First-principles data

IrMoO5 (space group Amm2, No. 38), at p = 8 GPa / r2SCAN meta-GGA / mean density of states in a window of roughly ±0.2 eV centred on EF: 0.234 states/eV per atom
YPd2 (space group Fd-3m, No. 227) / DFT-LDA / mean density of states in a window of roughly ±0.2 eV centred on EF: 0.475 states/eV per atom
Hf3Al (space group Pm-3n, No. 223) / DFT-LDA / mean density of states in a window of roughly ±0.2 eV centred on EF: 0.984 states/eV per atom
OsSn2 (space group I4/mcm, No. 140), uniaxial [100] strain of -3% / GGA-PBEsol / mean density of states in a window of roughly ±0.2 eV centred on EF: 0.693 states/eV per atom / total energy per atom referenced to zero strain: 10.87 meV atom⁻¹ / tension-positive uniaxial stress: -6.281 GPa
Cu4Ge (space group P4/nbm, No. 125) / HSEsol (remark: doubtful) / mean density of states in a window of roughly ±0.2 eV centred on EF: 0.193 states/eV per atom
TaPt2S2Se4 (space group P3m1, No. 156) / DFT-LDA / mean density of states in a window of roughly ±0.2 eV centred on EF: 0.280 states/eV per atom
Ti3Ta5 (space group P4/mmm, No. 123) / r2SCAN meta-GGA / mean density of states in a window of roughly ±0.2 eV centred on EF: 1.837 states/eV per atom
Cu7Ag (space group P-6m2, No. 187), under biaxial strain of +1.5% in the (10-10) plane, other dimensions fixed / PBEsol+D3 / mean density of states in a window of roughly ±0.2 eV centred on EF: 0.331 states/eV per atom
Ca5PdAu4 (space group P4/mmm, No. 123) / OFR2 (remark: doubtful: the k-mesh, or the interpolation on it, may be too coarse) / mean density of states in a window of roughly ±0.2 eV centred on EF: 0.544 states/eV per atom
Sc3PBi2 (space group P-3m1) / MS0 / mean density of states in a window of roughly ±0.2 eV centred on EF: 0.246 states/eV per atom
InAsS2 (space group R-3m, No. 166) / r2SCAN meta-GGA / mean density of states in a window of roughly ±0.2 eV centred on EF: 0.192 states/eV per atom / Fermi velocity averaged over the Fermi surface: 7.927 10⁵ m/s
CuBiOTe (space group P4/nmm, No. 129) / DFT-LDA / mean density of states in a window of roughly ±0.2 eV centred on EF: 0.123 states/eV per atom
Ta2Nb3Pd (space group Cmmm, No. 65) / HSE06 hybrid DFT / mean density of states in a window of roughly ±0.2 eV centred on EF: 0.701 states/eV per atom / isotropic shear modulus μ (Hill approximation): 49.91 GPa / Young's modulus (Voigt–Reuss–Hill average): 137.9 GPa / νH: 0.382 / longitudinal acoustic velocity (polycrystalline average): 4.678 km s⁻¹ / polycrystalline transverse sound velocity: 2.047 km s⁻¹
GaSnBi (space group I4mm) / GGA-PBEsol / mean density of states in a window of roughly ±0.2 eV centred on EF: 0.499 states/eV per atom / Fermi velocity averaged over the Fermi surface: 11.23 10⁵ m/s
Sc4Ru (space group I4/m, No. 87) / WC / mean density of states in a window of roughly ±0.2 eV centred on EF: 1.127 states/eV per atom
Ni8Al (space group I4/mmm), on the lattice of Cr8Al / GGA-PBEsol / mean density of states in a window of roughly ±0.2 eV centred on EF: 1.633 states/eV per atom / near-EF spin polarization: -31.91 % / maximum atom-resolved spin moment: 0.282 μ_B